crystal  space group  functional  D(E) averaged from about 0.2 eV below to about 0.2 eV above EF [states/eV per atom]
orthorhombic MoWAl4  Cmmm, orthorhombic  vdW-DF3-opt1  0.837